| Compound | Space group | System | Functional | Result |
|---|---|---|---|---|
| Cu3SbTe4 | No. 121 | - | PET-OMAD, harmonic (on a structure that the potential relaxed and DFT didn't) | lowest zone-center optical phonon frequency (MLIP, imaginary shown as negative) 50 cm-1; MLIP highest zone-center phonon frequency without the non-analytical correction 187 cm-1; lowest cell-doubling zone-boundary phonon frequency (MLIP, imaginary modes shown as negative) 30 cm-1; imaginary soft-mode frequency from an ML potential (most negative value, 0 if none) 0 cm-1; phonon ω_max (MLIP) 191 cm-1; mean phonon frequency ⟨ω⟩ (MLIP) 120 cm-1 |
| CsCuSe | No. 63 | element: Cs | PET-MAD, harmonic (on a structure that the potential relaxed and DFT didn't) | lowest zone-center optical phonon frequency (MLIP, imaginary shown as negative) 22 cm-1; MLIP highest zone-center phonon frequency without the non-analytical correction 303 cm-1; lowest cell-doubling zone-boundary phonon frequency (MLIP, imaginary modes shown as negative) 17 cm-1; imaginary soft-mode frequency from an ML potential (most negative value, 0 if none) 0 cm-1; phonon ω_max (MLIP) 305 cm-1; mean phonon frequency ⟨ω⟩ (MLIP) 106 cm-1 |
| Na3PO4 | No. 198 | - | a learned potential, harmonic, on a structure that the potential relaxed and DFT didn't | lowest zone-center optical phonon frequency (MLIP, imaginary shown as negative) -91 cm-1; MLIP highest zone-center phonon frequency without the non-analytical correction 1132 cm-1; lowest cell-doubling zone-boundary phonon frequency (MLIP, imaginary modes shown as negative) -95 cm-1; imaginary soft-mode frequency from an ML potential (most negative value, 0 if none) -97 cm-1; phonon ω_max (MLIP) 1158 cm-1 |
| Na2CuSb | No. 63 | element: Cu | PET-OMAD, harmonic (on a structure that the potential relaxed and DFT didn't) | lowest zone-center optical phonon frequency (MLIP, imaginary shown as negative) 69 cm-1; MLIP highest zone-center phonon frequency without the non-analytical correction 252 cm-1; lowest cell-doubling zone-boundary phonon frequency (MLIP, imaginary modes shown as negative) 37 cm-1; imaginary soft-mode frequency from an ML potential (most negative value, 0 if none) 0 cm-1; phonon ω_max (MLIP) 254 cm-1; mean phonon frequency ⟨ω⟩ (MLIP) 122 cm-1 |